First-principles data

monoclinic Co1 Fe1 Mn1 Ni2 Pd2 Pt5 (Pm) by GGA-PBEsol → density 15.15 g/cm3, average distance from each atom to its closest neighbor 2.589 angstrom, a 4.628 angstrom, cell parameter along the b axis 2.691 angstrom, c 12.99 angstrom, cell angle beta (conventional cell) 90.68 deg
monoclinic Au2 Ba2 Lu1 Sc1 Te6 (C2/m) by GGA-PBEsol → density 7.752 g/cm3, average distance from each atom to its closest neighbor 2.897 angstrom, a 14.65 angstrom, cell parameter along the b axis 4.354 angstrom, c 11.11 angstrom, cell angle beta (conventional cell) 90.79 deg